formula, symmetry, case, measured, method, remark, result
Pt3Sn7, Im-3m, -, -, DFT-PBEsol, -, density of states within about 0.4 eV of the Fermi energy 0.432 states/eV per atom
WVSi2, Pmc21, -, -, SevenNet-0 (machine-learned potential), -, VRH shear modulus G 45.75 GPa; polycrystalline Young's modulus (Hill) 127.2 GPa; Poisson's ratio from the Hill-averaged bulk and shear moduli 0.391; v_L (polycrystal) 5.397 km/s; S-wave velocity of the polycrystalline material 2.285 km/s; Debye temperature from elastic constants 320.8 K
MnPd2, Pnma, -, -, DFT (LDA), -, calculated band gap 0.0 eV
Na2LiInP2, P-4m2, -, -, HSE03, -, calculated band gap 1.0 eV
Ta2NbN3, P3, "under uniaxial strain of -2.4% in the [11-20] direction, other dimensions fixed", -, DFT (r2SCAN), doubtful, strain-induced change in total energy 11.98 meV/atom
SnGeSiN4, Pm, under biaxial strain of +1% in the (001) plane, -, PBE+D3(BJ), -, calculated E_g (direct) 1.472 eV
Ba2MnVO6, Pmm2, under biaxial strain of -1.5% in the (001) plane, -, DFT-PBEsol, -, maximum distance from Mn to its first-shell neighbors 2.041 Å; strain along the (001) plane normal 1.167 %
CoC2N2S2, -, "two-dimensional crystal, +6% in-plane uniaxial strain perpendicular to the shortest lattice vector", -, MACE-MPA-0 (machine-learned potential), without LO-TO splitting, highest phonon wavenumber at q = 0 (without LO–TO splitting) 2042 cm⁻¹
CaMnPt6Al3, P63/mmc, -, -, DFT-PBE, -, net magnetic moment μ 0.0 μB/atom
LuTaO4, I-4m2, -, LuTaO4 (phase not stated): density 9.75 g/cm³, DFT-PBE, -, mass per unit volume 8.079 g cm⁻³; mean nearest-neighbour distance 2.019 Å; a-axis length 3.999 Å; c-axis lattice parameter 10.79 Å; Lu-site bond length averaged over the 6 nearest neighbours 2.214 Å
magnesium alanate, -, "two-dimensional crystal, in-plane strain: +1%, biaxial", -, WC, -, calculated E_g (direct) 4.620 eV
L11 PtCu, -, -, -, MEAM (force field), -, total-energy difference E − E_Amm2 -222.4 meV/atom